| formula | space group | case | method | remark | result |
|---|---|---|---|---|---|
| 1T-PtTe₂ | - | Ta at infinite dilution | r2SCAN+rVV10 | it replaces Pt | dissolution enthalpy under solute-saturated conditions 1.46 eV; solute misfit volume 6.0 Å³ per solute atom; magnetic moment of the solute atom 0.7 μ_B |
| MgAg₂In | #225 | Ta at infinite dilution | r²SCAN | it replaces Ag | dissolution enthalpy under solute-saturated conditions 1.63 eV; solute misfit volume 3.6 Å³ per solute atom |
| Ti₄C₃N | #221 | Zn at infinite dilution | r²SCAN | it replaces N | dissolution enthalpy under solute-saturated conditions 3.05 eV; solute misfit volume 12.1 Å³ per solute atom; E_bind of the solute with its most strongly bound neighboring vacancy -0.81 eV |
| CoRu | Pmma | dilute Cu solute | r²SCAN | it replaces Co | dissolution enthalpy under solute-saturated conditions 0.36 eV; solute misfit volume 1.4 Å³ per solute atom |